Calculated properties

Formula	Symmetry	Case	Functional	Remark	Result
bare Cu(111) slab	-	reaction Ru(dmbd)(CO)3 → Ru(dmbd)(CO)2* + CO* (Ru(dmbd)(CO)3 = tricarbonyl(2,3-dimethylbutadiene)ruthenium) at a full inhibitor layer of ethanol (bound by EtOH → C2H5O* + ½ H2; 4.7 per nm²), less one molecule per cell,, 1.48 nm² cell, gas at 10 Pa	transition-state theory on rev-vdW-DF2//r²SCAN+rVV10	not checked against measurements; an unconfirmed saddle; the inhibitors move aside, over an unknown barrier; the top may be a constrained point on the way into the layer; with estimated vibrations	log10[k(250 °C)/s⁻¹] for the adsorbed precursor state reacting 1.7
wurtzite ZnO	P63mc	Ru on Zn's site, charge +3, spin 1/2, about Cs symmetry, nucleus: O with 1 Ru at 2.01 Å and 3 Zn at 2.06 to 2.08 Å, 2.01 Å from the atom with the most spin	r²SCAN on HSE06 geometries	-	¹⁷O quadrupolar coupling constant CQ -3.55 MHz; local spin population from Voronoi analysis 0.055 electrons
electron-induced loss of a singly charged hydrogen cation from gas-phase SeH(SiH3) leaving neutral Se(SiH3) and 2 free electrons	-	-	ωB97M-V//ωB97X-D3(BJ)	not checked against measurements	0 K thermochemical limit for the reaction 16.67 eV
reaction Ti(N(CH3)2)4* → Ti(CH3NCH2)(N(CH3)2)3* + H* on Al-terminated Al3Ti(110)	-	-	harmonic transition-state theory on optB88-vdW//rev-vdW-DF2	the same calculation in rev-vdW-DF2 missed its lab check on barriers; the barrier may be too low, as DFT didn't follow the whole path	base-10 logarithm of the forward reaction rate constant in s⁻¹ at 200 °C 1.6; base-10 logarithm of the forward reaction rate constant in s⁻¹ at 300 °C 3.7; base-10 logarithm of the forward reaction rate constant in s⁻¹ at 400 °C 5.2; log10 of the reverse reaction rate per site in s⁻¹ at unit coverages and 300 °C 3.7; common logarithm of the reaction probability per molecule striking the surface from the gas at 300 °C -5.8
reaction SiFCl3(g) → SiFCl2(g) + Cl(g)	-	-	B2GP-PLYP-D3(BJ)//ωB97X-D3(BJ)	not checked against measurements	energy required to break the bond at T = 0 K 4.72 eV
hexafluorobutadiene adsorbed on bare Cu2O(111)	-	coverage 0.81 per nm², intact	r²SCAN+rVV10	the surface is metastable, as it has a lower form; a bond of the surface opens	E_def(surface) 3.74 eV; adsorbate deformation energy 3.32 eV; interaction energy of the deformed adsorbate and surface -9.49 eV; nonlocal correlation contribution to the adsorption energy (dispersion) -0.51 eV
gaseous MoOBr2⁻	-	doublet, anion of: dibromooxomolybdenum	ωB97X-D3(BJ)	-	charge on the Mo atom from Hirshfeld population analysis (HPA) 0.20 e; charge on the O atom from Hirshfeld population analysis (HPA) -0.41 e; Hirshfeld net atomic charge on each bromine -0.40 e; Hirshfeld spin population ρ_spin(Mo) 0.92; Hirshfeld spin population ρ_spin(O) -0.03; per-atom Br Hirshfeld spin population 0.05
ordered Hf0.5Zr0.5O2	P2_1, No. 4	F on the O site, an ordered alloy, on the 2a site with 2 Zr + 1 Hf + 1 O neighbours at a mean 2.21 Å	r²SCAN with HSE06 band edges + a polaron self-interaction correction	a charge may not be stable; this method missed its lab check on levels	ZPL energy for hole capture by the 0 charge state 4.94 eV; relaxation energy for hole capture in charge state 0 0.79 eV; average vibrational quantum for hole capture by a center of charge 0 70 meV; lower bound on the electron–phonon coupling strength (Huang–Rhys S) for hole capture at defect charge 0 11.4; classical energy barrier for hole capture by multiphonon emission at charge 0 5.42 eV; 300 K emission peak width (FWHM) for capture of a VBM hole by the 0 charge state 0.59 eV
diamond cubic Si	Fd-3m, No. 227	Ru interstitial defect, charge 0, spin 1, about Td symmetry, nucleus: Si with 4 Si at 2.35 to 2.36 Å, 5.93 Å from the atom with the most spin, mean of 12 alike	HSE06	-	local spin population from Voronoi analysis 0.004 electrons; net p-electron spin within the atom's projector augmented-wave sphere 0.001 electrons
monoclinic HfO2	P2_1/c, No. 14	N on the O site, threefold O site, charge -1, no free-carrier scattering, 1e20 defects/cm³	HSE06 (partly with r²SCAN force constants) + T-matrix and Boltzmann transport	the same calculation in r2SCAN missed its lab check on dopants that give free carriers; the host's anharmonic force constants fit less well than usual	mean phonon-defect scattering rate τ⁻¹ at 1.5 THz from the mass perturbation VM alone 0.00014 ns⁻¹; mean phonon-defect scattering rate τ⁻¹ at 2 THz from the mass perturbation VM alone 0.00043 ns⁻¹; mean phonon-defect scattering rate τ⁻¹ at 3 THz from the mass perturbation VM alone 0.0022 ns⁻¹; mean phonon-defect scattering rate τ⁻¹ at 4 THz from the mass perturbation VM alone 0.015 ns⁻¹; mean phonon-defect scattering rate τ⁻¹ at 6 THz from the mass perturbation VM alone 0.27 ns⁻¹; mean phonon-defect scattering rate τ⁻¹ at 8 THz from the mass perturbation VM alone 5.3 ns⁻¹
isolated system of one neutral chromium atom and one neutral tantalum atom	-	lowest electronic state found, spin-unrestricted	scalar-relativistic r²SCAN	-	number of spin-up minus spin-down electrons with the atoms 0.7 Å apart 1; number of spin-up minus spin-down electrons with the atoms 0.8 Å apart 1; number of spin-up minus spin-down electrons with the atoms 0.9 Å apart 1; number of spin-up minus spin-down electrons with the atoms 1 Å apart 1; number of spin-up minus spin-down electrons with the atoms 1.1 Å apart 1; number of spin-up minus spin-down electrons with the atoms 1.2 Å apart 1
bond scission in SiH3Cl* giving SiH3* + Cl* on Si-terminated tetragonal MoSi2(112) after adsorption of an additional 16.9 Si atoms nm⁻²	-	1.24 nm² cell	r²SCAN+rVV10//rev-vdW-DF2	not checked against measurements; the surface itself rearranges; the layer rearranges into a lower form than its reference; the layer has a lower arrangement that the search missed	ΔE_rxn (species adsorbed separately) -1.51 eV
KAu4In6	P-6m2, No. 187	r2SCAN structure	r²SCAN	-	⟨vF⟩ 9.42 ×10⁵ m/s
substitutional Ag on the W site in amorphous WSi2	-	mean over sites	RPBE on r²SCAN geometries	not checked against measurements; a learned potential made the glass; other atoms move most in some hops; some hops end in hardly any well; some hops differ from the host atom's; sites were chosen for an easy hop of the host's atom	activation energy offset from tungsten self-diffusion by vacancy hopping (migration energy difference minus vacancy binding energy) -1.88 eV
OSG network (SiCOH) of composition Si27C18O45H54 with 1.5 silicon atoms per CH3 group	-	one CO molecule, at one cell's bottleneck, centred 1.38 Å from the nearest atom of the undisturbed glass, closest contact O to H 2.39 Å	rev-vdW-DF2 on r²SCAN+rVV10 geometries	not checked against measurements; the glass is a bond-switching model; one of the path's saddles is unconfirmed, so the barrier may be too low	ETS − E_gas for permeation (TS: highest point of the easiest path through the glass, gas: free-gas reference state) 0.27 eV; overall diffusion barrier along the optimal minimum-energy path (MEP) through the glass, referenced to the lowest-energy site 0.52 eV
antiparallel-stacked heterobilayer of SnS2 atop GaSe with the stacking sequence AbbA CbA	-	sites lettered from the bottom, anions in capitals, strained to a common lattice	rev-vdW-DF2	not checked against measurements	VBM relative to the vacuum level above -6.094 eV; CB edge position vs. top vacuum level -5.529 eV
amorphous InGaZnO4 of low density (5.24 g/cm³)	-	O atom (bonded to 2 Ga and 1 Zn; 3.33 Å from the defect) at interstitial H (charge -1; as a hydroxyl; nearest metals Zn at 2.4 Å, Ga at 2.6 Å, In at 2.6 Å, In at 2.7 Å and Ga at 2.9 Å)	HSE06 on r²SCAN geometries	such values missed their lab check; a learned potential made the glass; metals trap two of the electrons, and in HSE06 such forms are almost never as stable as charge +1	¹⁷O quadrupole coupling C_Q (eQV_zz/h) 5.20 MHz
CH2CHCH2* dissociation to CH2CHCH* + H* on the RhAl(110) surface exposing both Al and Rh	-	-	rev-vdW-DF2	not checked against measurements	ΔE_rxn (species adsorbed separately) 0.54 eV
isolated system of one neutral aluminum atom and one neutral technetium atom	-	lowest electronic state found, relative to the separate atoms	scalar-relativistic ωB97M-V	not checked against measurements	interaction potential at an internuclear distance of 1.8 Å 0.779 eV; interaction potential at an internuclear distance of 2 Å -0.913 eV; interaction potential at an internuclear distance of 2.2 Å -1.552 eV
3R-InSe	-	I on the Se site, on the 3a site with 3 In neighbours at a mean 2.65 Å	r²SCAN+rVV10 with HSE06 band edges	this method missed its lab check	highest thermodynamically stable charge state 1 e; lowest thermodynamically stable charge state 0.00 e
gaseous TeCl2	-	-	PBE0-D3(BJ)	-	d_Te-Cl (central atom-ligand bond) 2.319 Å; q(Te) of the central atom, IAO 0.59 e; net Bader charge on the Te center 0.90 e
α-cristobalite SiO2(101) with 4.9 single silanols per nm²	-	band of the antisymmetric C-H stretch of CH3 bonded to N (the lower in wavenumber of 2 such; 5 modes per cell) at the reacting site after the step O-H* + HfCp(NMe2)3 → O-Hf(C5H5)(NMe2)2* + HNMe2, 1.6 nm² cell	GGA-PBEsol	the product may have lower forms	avg. bond length (stretching bonds) 1.110 Å
In2O3 with an amorphous structure	-	O atom (bonded to 4 In at 2.09 to 2.46 Å), defect-free, quenched sample 2	LAK on r²SCAN geometries	such values missed their lab check; a learned potential made the glass	¹⁷O quadrupole coupling C_Q (eQV_zz/h) -2.88 MHz
reaction NbI5(g) + SiH3N(CH3)2(g) → Nb(N(CH3)2)I4(g) + SiH3I(g) (ligand exchange)	-	-	ωB97M-V//ωB97X-D3(BJ)	not checked against measurements	ΔH‡ (298 K, singlet path, vs. separated reactants) 41.0 kJ mol⁻¹
gas-phase ion-pair formation e⁻ + InMe2(SH) → InMe2⁺ + SH⁻ + e⁻	-	-	PBE0-D3(BJ)//ωB97X-D3(BJ)	not checked against measurements	0 K thermochemical limit for the reaction 6.98 eV
the reaction Ru(cyclo[CCHCHCHCH])* → Ru* + cyclo[CCHCHCHCH]* on Ru(10-11)	-	-	rev-vdW-DF2	this method puts whole depositions too far uphill	ΔE_rxn (species adsorbed separately) -0.04 eV
gas-phase reaction Zr(vinyl)(OMe)3 → ZrH(OMe)3 + C2H2	-	-	r²SCAN-D4//PBE0-D3(BJ)	not checked against measurements	enthalpy change of the reaction at 298 K 189.2 kJ mol⁻¹
amorphous-phase Si3N4	-	reaction Si-N + NH3 → Si-NH2 + H-N of one molecule with one Si-N bond, mean over 3 typical bonds	rev-vdW-DF2 on r²SCAN+rVV10 geometries	the same calculation in r2SCAN+rVV10 missed its lab check on reaction energies; a learned potential made the glass; many such bonds gave no path; at some sites the attacked bond doesn't fully break	reaction energy relative to the gas-phase molecule and the pristine glass (negative = exothermic) 1.88 eV
Si-terminated (111) face of cubic fluorite-type CoSi2 with an isolated H adatom in each surface cell	-	cut with its top layer 0.77 Å above the next (Co) layer, 147 Å² surface cell	r²SCAN + Boltzmann transport	this method missed its lab check on pure metals	non-specularity 1 − p of electron scattering (0 if specular) 0.367; thickness-normalized surface resistivity contribution, Δρ·t per surface, thick film 6.93 μΩ cm nm; non-specular (diffuse) scattering cross section per defect 7.8 Å²; Δ(ρt) relative to the clean surface, per defect per nm² 1.48 μΩ cm nm
SiH2Br2(ads) on Mo3Si(110) with Si termination	-	-	optB88-vdW//rev-vdW-DF2	the same calculation in rev-vdW-DF2 missed its lab check on binding energies; some starts fell apart, so it may be short-lived	adsorption free energy in the harmonic approximation at 200 °C and 10 Pa -0.27 eV; adsorption free energy in the harmonic approximation at 300 °C and 10 Pa 0.00 eV; adsorption free energy in the harmonic approximation at 400 °C and 10 Pa 0.26 eV
amorphous indium gallium zinc oxide with an atomic ratio of In:Ga:Zn = 10:1:1	-	O atom (bonded to 3 In at 2.09 to 2.18 Å), defect-free, quenched sample 1	r²SCAN	such values missed their lab check; a learned potential made the glass	¹⁷O quadrupole coupling C_Q (eQV_zz/h) 4.62 MHz; electric field gradient asymmetry parameter 0.38
anatase TiO2	-	Ge on the Ti site, in its lowest form at each charge	HSE06	not checked against measurements	relaxation volume (charge state +1, electron reservoir at the VBM) -0.3 Å3; relaxation volume ΔV_rel of the +1 charge state, Fermi energy at the conduction band edge -0.5 Å3